First-principles data

r2SCAN+rVV10 predicts that the etch step (*N)SiF3 + H2O(g) → *NH + SiF3(OH)(g) (H2O breaking the last Si-N back bond; once the site has reacted with 2 HF) on β-Si3N4(0001) with 6.0 F and 6.0 NH per nm² (1.50 nm² cell) (remark: charges from the smooth valence density) has a Bader charge of the reacting Si atom at the transition state of 3.25 e, a Bader charge of the reacting N atom at the transition state of -2.16 e, a Bader charge of the reacting O atom at the transition state of -1.35 e and a Bader charge of the reacting H atom at the transition state of 0.54 e.

DFT (r2SCAN) predicts that Hf₀.₂₅Zr₀.₇₅O₂:Sc (Pca2₁, 12.5% cation-site substitution, 3.12% of O sites vacant for charge balance) (σ = 0, Zr₂₁Hf₇Sc₄O₆₂ SQS (one configuration), monodomain, direction 1 = longest axis, direction 3 = +P defined from the fluorite structure) (remark: not checked against measurements; functionals disagree widely) has a piezoelectric constant e33 of -0.43 C/m².

DFT (r2SCAN) gives a Zn atom (bonded to 4 O; 2.37 Å from the defect) at interstitial H (charge +1; as a hydroxyl; nearest metals Zn at 2.4 Å, Zn at 2.4 Å, In at 2.7 Å, In at 2.9 Å and Ga at 3.0 Å) in a-In–Ga–Zn–O with cation ratio In:Ga:Zn = 3:1:1 (remark: not checked against measurements; a learned potential made the glass; without the cell's charged background, about 0.2 eV higher per unit of positive charge; with the core hole its sign may differ) an initial-state Zn 1s binding-energy shift (relative to its element's mean in the defect-free film) of -0.18 eV and an initial-state Zn 1s binding-energy shift (relative to the same atom without the defect) of -0.07 eV.

hybrid DFT (HSE06) predicts that the aluminum-aluminum pair (AlB–AlB) in h-BN (at the measured lattice, charge +1, spin 1/2, about C2 symmetry, nucleus: N with 1 B at 1.41 Å and 2 Al at 1.80 Å, with the most spin) has an isotropic ¹⁴N hyperfine coupling a of 21.6 MHz, an axial ¹⁴N hyperfine coupling b (A∥ = a + 2b) of 35.0 MHz, a quadrupole coupling eQVzz/h of ¹⁴N of 4.34 MHz, a field-gradient asymmetry η of 0.07, a net spin on the atom (in its Voronoi cell) of 0.692 electrons and a net s spin on the atom (in its PAW sphere) of 0.017 electrons.

HSE06 on r2SCAN geometries gives a Ga atom (bonded to 4 O; 3.74 Å from the defect) at an O vacancy with one H 3.0 Å away (charge -1; as H on metal; the missing O was bonded to 2 Ga and 2 Zn; the metals nearest to the vacant site are Ga at 1.1 Å, Ga at 1.7 Å, Zn at 2.5 Å, Ga at 3.2 Å and Zn at 3.4 Å) in amorphous Ga-Zn-O with Ga:Zn = 2:1 (remark: such values missed their lab check; a learned potential made the glass; metals trap two of the electrons; includes a lasting rearrangement of the glass) a quadrupole coupling C_Q of ⁷¹Ga of -19.6 MHz.

r2SCAN+rVV10 gives one N2 molecule in amorphous Al₃O₃N network (at one cell's bottleneck, in a ring of 5 Al, 1 N and 4 O atoms, centred 1.27 Å from the nearest atom of the undisturbed glass, closest contact N to Al 2.04 Å, at the transition state) (remark: a learned potential made the glass; bonds of the glass change; for the intact gas, which may also react with the glass; the gas is partly an ion, which semilocal DFT favours; one of the path's saddles is unconfirmed, so the barrier may be too low; a lower path may be missing) a harmonic wavenumber of the guest with the glass held still (highest mode) of 2190 cm-1, a harmonic wavenumber of the guest with the glass held still (2nd highest mode) of 500 cm-1, a harmonic wavenumber of the guest with the glass held still (3rd highest mode) of 420 cm-1, a harmonic wavenumber of the guest with the glass held still (4th highest mode) of 370 cm-1 and a harmonic wavenumber of the guest with the glass held still (5th highest mode) of 320 cm-1.

DFT (r2SCAN) predicts that rutile GeO₂ (P42/mnm) with Mo at 2.08% of the Ge positions and a dopant density of 7.5 × 10²⁰ /cm³ (periodically repeated neutral dopants, lattice constants fixed at the undoped r2SCAN values, no SOC) (remark: not checked against measurements) has a mean energy of the majority-spin Mo d level in the conduction band (above the valence band edge) of 2.77 eV, a bottom of the majority-spin Mo d level in the conduction band (above the valence band edge) of 2.77 eV, a top of the majority-spin Mo d level in the conduction band (above the valence band edge) of 2.77 eV, a filling of the majority-spin Mo d level in the conduction band of 0.0 % and a share on Mo of the majority-spin Mo d level in the conduction band of 76 %.

LAK on r2SCAN geometries predicts that a Zn atom (neighbours O at 1.96, 2.01 and 2.05 Å; H at 1.70 Å; nearest metal Zn at 2.90 Å; 1.7 Å from the defect) at an O vacancy holding two H (charge 0; as two H on metals; the missing O was bonded to 4 Zn; nearest metals Zn at 1.6 Å, Zn at 1.8 Å, Zn at 2.3 Å, Zn at 2.6 Å and Zn at 3.4 Å) in amorphous Ga-Zn-O with Ga:Zn = 1:2 (remark: such values missed their lab check; a learned potential made the glass) has a quadrupole coupling C_Q of ⁶⁷Zn of 15.9 MHz and a field-gradient asymmetry η of 0.64.

DFT (r2SCAN) predicts that (111) cleavage through a layer of substitutional Sn on Cu sites in cubic Cu in Fm3̄m, #225 (6.03 Sn atoms/nm² (1 per 3 primitive surface cells), charge-neutral supercell, cleaved between atomic layers 2.06 Å apart) (remark: this method missed its lab check) has a change in the relaxed work of separation per Sn atom (its segregation energy from the crystal to the new surface, negative if it embrittles) of -1.51 eV and a relative change in the relaxed work of separation (from the pure crystal's) of -46.4 %.

DD-PBE0 on r2SCAN geometries gives an extra Ge atom in porous organosilicate glass (SiCOH) with two methyl groups to three Si (charge +1, Fermi level at mid-gap, mean over cells' lowest sites) (remark: not checked against measurements; the glass is a bond-switching model) a solution energy (against a free Ge atom) of -1.20 eV.

DFT (r2SCAN) predicts that an O atom (bonded to 4 Ga; 3.63 Å from the defect) at an O vacancy (charge 0; the missing O was bonded to 3 Ga; nearest metals Ga at 1.7 Å, Ga at 1.7 Å, Ga at 2.1 Å, Ga at 3.1 Å and Ga at 3.2 Å) in amorphous form of Ga₂O₃ (remark: such values missed their lab check; a learned potential made the glass; the sign means little, as η is near 1) has a quadrupole coupling C_Q of ¹⁷O of -2.28 MHz and a field-gradient asymmetry η of 0.98.

r2SCAN ΔSCF on r2SCAN+rVV10 geometries gives a C atom (in C2H5Zn; bonded to 3 H and C) of the adsorbed product of the step N-H* + ZnEt2 → N-ZnEt* + C2H6 on TiN(111) with a complete NH monolayer at the would-be N positions (adsorption density 1.08 nm⁻²) (remark: its lab check passed, but had no case like this; an idealized termination; the product may have lower forms; the hole is probably overscreened in this small cell) a core-level C 1s binding energy (from the Fermi level, calibrated to one measured line) of 285.87 eV.